DFT results

Task: estimate the r²SCAN result for interstitial B at the coincidence interface of C54 TiSi2(001) with N-terminated wurtzite AlN(000-1) (a single solute atom per 0.79 nm², 4:9 in-plane cell ratio, misoriented by 0.1°, AlN strained 2.5%/1.9%, shortest axis taken as a and longest as c) (remark: not checked against measurements; an idealized interface, with no sites tried inside the AlN; the fracture surfaces are metastable; may not be fully relaxed; the conductor would break within itself first).
Answer: bulk-to-free-surface segregation energy of an interstitial solute, bulk TiSi2 to TiSi2 fracture surface (negative ⇒ segregation favoured) -1.11 eV